Compound; Symmetry; Case; Method; Result; observed
T2-phase sodium metaniobate; -; -; r2SCAN; B0 147 GPa; NaNbO3 (Pbcm): bulk modulus 157.5 GPa (298 K)
Hf2BN; Cmcm; dilute C impurity; r2SCAN; "ΔH_sol(C on N site) -2.62 eV; enthalpy of solution of C substituting for N at the solubility limit -0.44 eV; change in supercell volume on replacing one nitrogen atom with carbon 2.5 Å³"; -
Ca2CuZn2As3; P63/mmc; -; r2SCAN; total magnetic moment per atom 0.00 μB/atom; -
Cs2Pd(IO3)6; R-3; (10-11) facet; r2SCAN; "H2O adsorption energy (ΔE_ads) at a cationic metal or metalloid center -0.65 eV; CO adsorption energy (ΔE_ads) at a cationic metal or metalloid center -0.17 eV; cation-site adsorption energy of CO relative to that of H2O 0.48 eV"; -